Simulation summary

the reaction CH2C(CH2)CO* → CH2CCH2* + CO* on Ru(10-11) was studied in r2SCAN+rVV10//rev-vdW-DF2 (remark: not checked against measurements), where its reaction energy (each species adsorbed separately) equals -0.66 eV.
The reaction Ru(tmm)(CO)3 → Ru(tmm)(CO)2* + CO (Ru(tmm)(CO)3 = tricarbonyl(trimethylenemethane)ruthenium) on NH2/NH-terminated amorphous Si3N4 (4.3 NH2/nm², 4.3 NH/nm²) (surface cell area 1.16 nm²) was studied in rev-vdW-DF2//r2SCAN+rVV10 (remark: not checked against measurements; its edge-sharing tetrahedra may be unusually reactive; one patch of a glass that a learned potential made; the slab has a lower form), where its reaction energy (from the separated reactants to the adsorbed products) equals 0.30 eV, its reaction energy (from the separated reactants to the separated products) equals 0.50 eV and its desorption energy of the gaseous product equals 0.20 eV.
Within RPBE//r2SCAN+rVV10, the reaction O-H* + O-Zr(C5H5)(NMe2)2* → (O)2Zr(C5H5)(NMe2)* + HNMe2 (later ligand exchange; following O-H* + ZrCp(NMe2)3 → O-Zr(C5H5)(NMe2)2* + HNMe2; the grafted Zr is bonded to one O of the surface) on amorphous SiO2 with 4.1 OH/nm² (1.45 nm² supercell) (remark: not checked against measurements; one patch of a glass that a learned potential made) is found to have a reaction energy (to the separated products) of -0.36 eV, a reaction energy (to the adsorbed products, before desorption) of -0.02 eV and a desorption energy of the gaseous product of -0.35 eV.
Within optB88-vdW//r2SCAN+rVV10, the reaction AlMe2(OiPr) → AlC4H10O* + CH3* (AlMe2(OiPr) = isopropoxodimethylaluminium) at a full inhibitor layer of aniline (bound by aniline → C6H6N* + ½ H2; 2.0 per nm²), less one molecule per cell, on bare W(110) surface (surface cell area 1.48 nm²) (remark: not checked against measurements) is found to have a reaction energy (from the separated reactants to the adsorbed products) of -2.70 eV.